First-principles data

When HfGe (P63/mmc, No. 194) is calculated with r2SCAN meta-GGA, the states at the Fermi level per eV per atom of its element (Hf 5d) is 0.20, the states at the Fermi level per eV per atom of its element (Ge 4s) is 0.002 and the states at the Fermi level per eV per atom of its element (Ge 4p) is 0.027.

When La2Ni3OsSi4 (P-4m2, No. 115) is calculated with r2SCAN meta-GGA, the states at the Fermi level per eV per atom of its element (La 5d) is 0.55, the states at the Fermi level per eV per atom of its element (La 4f) is 0.056, the states at the Fermi level per eV per atom of its element (Ni 3d) is 0.25, the states at the Fermi level per eV per atom of its element (Os 5d) is 0.48 and the states at the Fermi level per eV per atom of its element (Si 3p) is 0.23.

When YPd5Ge (P4/mmm, No. 123) is calculated with r2SCAN meta-GGA, the states at the Fermi level per eV per atom of its element (Y 4d) is 0.14, the states at the Fermi level per eV per atom of its element (Pd 4d) is 0.054, the states at the Fermi level per eV per atom of its element (Ge 4s) is 0.048 and the states at the Fermi level per eV per atom of its element (Ge 4p) is 0.14.

We ran r2SCAN meta-GGA on LaMg3Al8 (P3m1, No. 156) and found that its states at the Fermi level per eV per atom of its element (La 5d) is 0.61, its states at the Fermi level per eV per atom of its element (La 4f) is 0.091 and its states at the Fermi level per eV per atom of its element (Al 3p) is 0.24.